Calculated properties

HSE03 predicts that the (100) surface of Zr₄TiIn₃ in I4/mmm (10.8 Å film) has a near-Fermi-level density of states (DOS, window half-width ≈ 0.2 eV) of 0.795 states/eV per atom.
r2SCAN gives Zr₄PdAu in P4/mmm a near-Fermi-level density of states (DOS, window half-width ≈ 0.2 eV) of 0.533 states/eV per atom.
PBEsol predicts that a neutral Ti-on-Mg antisite defect (site 2 of 3) in Mg₃TiRh₄ in P4/mmm (32-atom cell, from the pure elements) has a defect formation energy of -1.70 eV.
r2SCAN gives Pb substituting for In (16-fold site) in In6Al7 in R-3m (1 in 24) (remark: doubtful: the reference from which the result counts may be unsound) a ΔE_sub of 0.13 eV.
r2SCAN gives the neutral H vacancy (site 1 of 2) in BaH₄O₂Br₂ in C2/c (36-atom cell) a calculated largest gap near EF of 3.771 eV and a calculated energy gap between occupied and unoccupied states of 1.386 eV.
rev-vdW-DF2 predicts that the (101̄0) surface of TiPo in P6₃/mmc (9.7 Å film) has a work function φ of 4.08 eV.
r²SCAN-L gives the (11-20) surface of LiCaGaF6 in P312 (10.2 Å film) (remark: doubtful: it includes the strain energy of another functional's geometry) a surface energy γ of 0.76 J m-2.
optB86b-vdW gives Zr2Ta3Ge4 in P21/c a near-Fermi-level density of states (DOS, window half-width ≈ 0.4 eV) of 0.372 states/eV per atom.
HSE06 predicts that FeIr3 in Pm-3m has a near-Fermi-level density of states (DOS, window half-width ≈ 0.4 eV) of 0.627 states/eV per atom, a spin polarization P close to the Fermi level of 1.74 % and a largest local spin magnetic moment μ_spin of 3.638 Bohr magnetons.
DD-r²SCANH gives In at the Ta position in orthorhombic lanthanum tantalate (1 in 4) (remark: doubtful) a calculated largest gap near EF of 2.982 eV.
r²SCAN+SOC gives Be at the Pd position in palladium ditelluride in P3̄m1 (1 in 9) (remark: doubtful: it includes the strain energy of another functional's geometry) a ΔE_sub of 1.15 eV.
r²SCAN+D3(BJ) gives Ca at the Na position in NaLaOsH₆ in F4̄3m (1 in 8) (remark: doubtful) a total spin magnetic moment of the cell of 0.000 Bohr magnetons and a largest local spin magnetic moment μ_spin of 0.000 Bohr magnetons.
r2SCAN gives the (112̄0) surface of RbNaHg₂Br₆ in R3̄ (10.7 Å film) (remark: doubtful: it includes the strain energy of another functional's geometry) a surface energy γ of 0.10 J m-2.
PBEsol gives MgCd4O5 in I4/m a near-Fermi-level density of states (DOS, window half-width ≈ 0.4 eV) of 0.185 states/eV per atom.
PET-MAD-S 1.6 (machine-learned potential) predicts that Cu2InAlS4 in I-42m has a G_Hill of 27.95 GPa, a Young's modulus E in the Hill approximation of 74.73 GPa, an elastic stiffness coefficient c11 of 98.68 GPa, an elastic stiffness coefficient c12 of 69.84 GPa, an elastic stiffness coefficient c13 of 63.57 GPa and an elastic stiffness coefficient c33 of 96.62 GPa.
r2SCAN predicts that Ba₃Sr in P6̄m2 has a near-Fermi-level density of states (DOS, window half-width ≈ 0.2 eV) of 1.512 states/eV per atom and a mean Fermi speed of 2.071 10⁵ m/s.